| formula | symmetry | case | theory | remark | result |
|---|---|---|---|---|---|
| amorphous 3:2:1 indium-gallium-zinc oxide | - | Ga atom (bonded to 4 O; 3.08 Å from the defect) at interstitial H (charge +1; as a hydroxyl; nearest metals Ga at 2.4 Å, Zn at 2.5 Å, Ga at 2.8 Å, Zn at 2.9 Å and Ga at 3.1 Å) | r2SCAN meta-GGA | such values missed their lab check; a learned potential made the glass | ⁷¹Ga C_Q -18.1 MHz; EFG asymmetry parameter η 0.82 |
| amorphous indium gallium oxide with an atomic In:Ga ratio of 1:5 | - | Ga atom (bonded to 4 O; 3.68 Å from the defect) at an O vacancy (charge 0; the missing O was bonded to 3 Ga; nearest metals Ga at 1.4 Å, Ga at 1.8 Å, Ga at 2.2 Å, Ga at 3.4 Å and Ga at 3.4 Å) | r2SCAN meta-GGA | such values missed their lab check; a learned potential made the glass | ⁷¹Ga C_Q 11.2 MHz; EFG asymmetry parameter η 0.78 |
| H-covered Ge(111) | - | reaction SnCl2(g) + H* → SnHCl2* (insertion in a surface bond) at a surface Ge atom, 1.25 nm² cell | HSE06-D3(BJ)//r²SCAN+rVV10 with a CCSD(T) cluster correction | not checked against measurements | energy barrier measured from the adsorbed state 1.44 eV; ΔE<sub>TS</sub> with reactants at infinite separation as reference 0.85 eV; reverse barrier height E<sub>b</sub>,rev 1.58 eV; overall barrier height, largest energy difference between any state and a later, higher one 1.44 eV |
| (CH₃)₂NNH₂* → CH₃N(CH₂)NH₂* + H* on acac-precovered Ru(0001) (2.5 acac/nm²) | - | 1.59 nm² cell, acac: acetylacetonate | RPBE//rev-vdW-DF2 | the clean surface's cell may differ in width | TS energy shift, covered minus clean surface, gas-referenced 0.59 eV |
| the reaction CH3CO* → CH3C* + O* on Rh(100) | - | - | harmonic transition-state theory on r²SCAN+rVV10//rev-vdW-DF2 | the same calculation in rev-vdW-DF2 missed its lab check on barriers | log10 of the forward rate constant in s⁻¹ at 200 °C 2.5; log10 of the forward rate constant in s⁻¹ at 300 °C 4.3; log10 of the forward rate constant in s⁻¹ at 400 °C 5.6; log10 of the site-normalized backward rate constant in s⁻¹ at unit coverages, 300 °C 1.5 |
| single Hf atom adsorbed at an A-type, square-microfaceted step of Pt(111) | - | - | transition-state theory on RPBE with PBEsol's prefactor | the same calculation in r2SCAN+rVV10 missed its lab check on barriers; the adatom is metastable, as it's lower once it enters or rearranges the surface; only a scale, as the barrier is under 3 kT | rate constant k(400 °C) per path for terrace hops 2.1e+11 s⁻¹ |
| diamond cubic silicon | Fd-3m | substitutional selenium atom next to a substitutional gallium atom (Se<sub>Si</sub>–Ga<sub>Si</sub>), global-minimum configuration found for each charge state | HSE06 hybrid DFT | - | change in defect formation energy at -1.5% volumetric strain under hydrostatic deformation, charge state +1, Fermi level at the VBM 76 meV; change in defect formation energy at +1.5% volumetric strain under hydrostatic deformation, charge state +1, Fermi level at the VBM -76 meV; strain-induced change in formation energy of the defect in charge state +1 with the Fermi level at the valence band maximum, most favourable orientation, (001) biaxial strain of -2% 211 meV; strain-induced change in formation energy of the defect in charge state +1 with the Fermi level at the valence band maximum, most favourable orientation, (001) biaxial strain of +2% 30 meV; ΔE<sub>form</sub> (-1% strain, uniaxial stress ∥ [110], q = +1, E<sub>F</sub> at VBM, most stable orientation) 102 meV; ΔE<sub>form</sub> (+1% strain, uniaxial stress ∥ [110], q = +1, E<sub>F</sub> at VBM, most stable orientation) 9 meV |
| β-phase Si<sub>3</sub>N<sub>4</sub> (0001) surface with areal densities of 6.0 NH<sub>2</sub>/nm² and 6.0 NH/nm² | - | band of the wag of NH2 bonded to Hf and Si (mixed with the twist of NH2 bonded to Hf and Si; the 2nd highest in wavenumber of 4 such; one mode per cell) at the reacting site after the step N-H* + HfBr4 → N-HfBr3* + HBr, cell area 1.5 nm² | r²SCAN+rVV10 | the product may have lower forms | relative weight of the specified vibration in the band 50 % |
| amorphous 1:2:1 indium-gallium-zinc oxide | - | O atom (bonded to 2 Ga and 1 Zn at 1.84 to 1.98 Å), sample 7, generated by quenching, no defect introduced | HSE06 on r²SCAN geometries | such values missed their lab check; a learned potential made the glass | ¹⁷O quadrupole coupling C_Q (eQV_zz/h) 3.97 MHz |
| Sb/Mg(0001) (single adatom) | - | - | transition-state theory on RPBE with r²SCAN+rVV10's prefactor | the same calculation in r2SCAN+rVV10 missed its lab check on barriers; only a scale, as the barrier is under 3 kT | site-to-site jump frequency per path along the easiest direction at 250 °C 2.2e+11 s⁻¹; site-to-site jump frequency per path along the easiest direction at 400 °C 3.6e+11 s⁻¹ |
| amorphous 2:1:3 indium-gallium-zinc oxide | - | In atom (bonded to 6 O; 2.46 Å from the defect) at interstitial H (charge -1; as a hydroxyl; nearest metals In at 2.3 Å, In at 2.5 Å, Zn at 2.5 Å, Zn at 2.6 Å and Zn at 2.7 Å) | LAK on r²SCAN geometries | such values missed their lab check, which had only other elements; a learned potential made the glass; metals trap two of the electrons, and in HSE06 such forms are almost never as stable as charge +1 | quadrupole coupling constant C_Q of ¹¹⁵In -216 MHz |
| wurtzite gallium(III) nitride | P6<sub>3</sub>mc | substitutional manganese impurity at the gallium site next to a substitutional calcium impurity at the gallium site (Mn<sub>Ga</sub>–Ca<sub>Ga</sub>), charge -1, spin 2, about Cs symmetry, nucleus: N with 1 Mn at 1.87 Å, 2 Ga at 1.91 Å and 1 Ca at 2.26 Å, 1.87 Å from the atom with the most spin | HSE06 hybrid DFT | - | local p-channel spin population (PAW-sphere projection) -0.060 electrons |
| Zr_Ge-doped rutile-type GeO<sub>2</sub> (P42/mnm) at 4.17% Ge-site occupancy (1.5×10^21 cm^-3) | - | neutral dopants on a regular lattice, r2SCAN cell of the dopant-free crystal, SOC off | HSE06 on r²SCAN geometries | not checked against measurements | mean energy of the third-lowest Zr d level in the conduction band (above the valence band edge) 6.88 eV; bottom of the third-lowest Zr d level in the conduction band (above the valence band edge) 6.81 eV; top of the third-lowest Zr d level in the conduction band (above the valence band edge) 6.93 eV; filling of the third-lowest Zr d level in the conduction band 0.0 %; share on Zr of the third-lowest Zr d level in the conduction band 76 % |
| adlayer of dmbd on Al/Ru-terminated RuAl(110) | - | 1.77 nm² cell, dmbd: 2,3-dimethylbutadiene | optB88-vdW//rev-vdW-DF2 | not checked against measurements | mean energy of adsorption per adsorbed species at 0.6 nm⁻² (more negative = stronger binding, zero = unbound) -2.18 eV; mean energy of adsorption per adsorbed species at 1.1 nm⁻² (more negative = stronger binding, zero = unbound) -2.19 eV; mean energy of adsorption per adsorbed species at 1.7 nm⁻² (more negative = stronger binding, zero = unbound) -2.09 eV; mean energy of adsorption per adsorbed species at 2.3 nm⁻² (more negative = stronger binding, zero = unbound) -2.08 eV; mean energy of adsorption per adsorbed species at 3.9 nm⁻² (more negative = stronger binding, zero = unbound) -0.88 eV |
| ligand-exchange intermediate for ReF<sub>6</sub>(g) + AlH<sub>3</sub>(g) → ReHF<sub>5</sub>(g) + AlH<sub>2</sub>F(g) | - | doublet, with both the old and the new bonds | ωB97M-V//ωB97X-D3(BJ) | not checked against measurements; strong spin-orbit coupling is left out | relative enthalpy at 298 K (vs. separated reactants) -116.8 kJ/mol |
| HfO2 | Pca21 | C on O's site next to C on O's site, charge 0, at a 4-fold site of O, C1 symmetry, local vibrational mode: the highest of 2, mainly a stretch of C-C | HSE06 at r²SCAN's lattice | its lab check passed, but had no case like this | vibrational frequency in the harmonic approximation 1403 1/cm |